orthorhombic NiRhIr (Imm2, #44) by DFT (PBEsol) => density 15.41 g/cm³, states at Fermi level 1.31 per eV per atom
Ca(OH)F (P21/m) by r2SCAN meta-GGA => density 2.79 g/cm³, energy above competing phases 12 meV/atom, cohesive energy 4.88 eV/atom
Ba5Sb2Te5F6 (P4mm) by rev-vdW-DF2 => density 5.61 g/cm³, energy above competing phases 29 meV/atom
ZnAl2Se4 (Fd-3m) by r2SCAN meta-GGA => density 4.87 g/cm³, energy above competing phases 42 meV/atom, cohesive energy 3.63 eV/atom; vs measured: density = 4.84 g/cm³ (spinel, high-pressure phase, made at 4.5 GPa and 400 C, X-ray density)
tetragonal CaPt2Ga2 (I4/mmm, #139) by DFT (PBE) => density 9.67 g/cm³, energy above competing phases -26 meV/atom, cohesive energy 4.47 eV/atom, states at Fermi level 0.44 per eV per atom
orthorhombic Ti3Rh5 (Cmmm, #65) by DFT (PBE) => density 9.32 g/cm³, energy above competing phases 13 meV/atom, cohesive energy 6.32 eV/atom, states at Fermi level 0.54 per eV per atom
monoclinic NiAsP7 (C2/m, #12) by r²SCAN+rVV10 => density 3.54 g/cm³, energy above competing phases 47 meV/atom, cohesive energy 3.75 eV/atom
C15 ScAl2 (Fd-3m, #227) by DFT (PBEsol) => density 3.08 g/cm³, states at Fermi level 0.63 per eV per atom; vs measured: density = 3.017 g/cm³ (X-ray density)
Mg2PtGe (P63/mmc) by r2SCAN meta-GGA => density 7.46 g/cm³, cohesive energy 3.85 eV/atom, states at Fermi level 0.18 per eV per atom
wolframite-type MgWO4 (P2/c) by r2SCAN meta-GGA => density 6.89 g/cm³, cohesive energy 6.16 eV/atom; vs measured: density = 6.89 g/cm³
orthorhombic Cs2PoSeS (Imm2, #44) by DFT (PBEsol) => density 5.51 g/cm³
hexagonal Y2TlC (P63/mmc, #194) by r²SCAN+rVV10 => density 7.21 g/cm³, energy above competing phases 41 meV/atom, cohesive energy 5.22 eV/atom, states at Fermi level 0.62 per eV per atom